## ZnCu₂O₄ (I4₁/amd, no. 141)
r2SCAN+U results
computed minimum direct band gap: 1.01 eV

## Ge₃TeSe₂ (P-3m1, no. 164)
HSE06 results
computed energy band gap: 0.0 eV

## Cu₅S₄ (I-42m, no. 121), (112)-oriented surface
r²SCAN results
surface energy γ: 0.5 J/m^2

## Sr2CoGe2O7 (C2/c)
r2SCAN+U results
computed minimum direct band gap: 2.65 eV

## LiSi2N3 (Cmc21)
r²SCAN results
net magnetic moment μ: 0.0 μB/atom

## TlLi₃Cl₆ (C2/m, no. 12)
r²SCAN results
mass density: 3.31 g/cm³
formation energy with respect to competing phases: 22 meV per atom
atomization energy per atom: 3.03 eV/atom

## AlVMn₂ (Fm-3m, no. 225), (210)-oriented surface
r²SCAN results
surface energy γ: 2.1 J/m^2

## LiBrO₄ (I-4, no. 82)
HSE06 results
computed energy band gap: 6.0 eV

## SnSr₂S₄ (Ama2, no. 40)
r2SCAN+rVV10 results
net magnetic moment μ: 0.0 μB/atom

## Nb₂TiZnO₈ (P2, no. 3)
r2SCAN+rVV10 results
computed energy band gap: 3.0 eV

## W₂V₃ (C2/m, no. 12), nonmagnetic calculation
r²SCAN results
shear modulus μ: 59.2 GPa
E-modulus: 164 GPa

## YVO4 (I41/amd), (100) surface
r²SCAN results
ionisation energy: 7.6 eV

## Zn₂CaN₂ (P-3m1, no. 164)
AFQMC on cohesion (with the RPA's size correction) results
AFQMC atomization energy per atom: 3.40 eV/atom
fraction of the cohesive energy due to electron correlation: 56 %

## Ti6Rh7Al16 (Fm-3m)
r²SCAN results
mass density: 5.47 g/cm³
formation energy with respect to competing phases: 19 meV per atom
atomization energy per atom: 5.07 eV/atom
D(EF): 0.54 per eV per atom

## VGe₂ (vanadium digermanide) (P6₂22, no. 180), (11-21)-oriented surface
r²SCAN results
surface energy γ: 1.2 J/m^2

## CoVNb (Amm2, no. 38)
r²SCAN results
maximum atomic magnetic moment μ_max: 1.48 μB
spontaneous magnetization: 0.00 T
spin polarization ratio at the Fermi energy (absolute value): 0.00 %
magnetic energy difference ΔE = E_other − EFM (lowest-energy other order): -10 meV per magnetic atom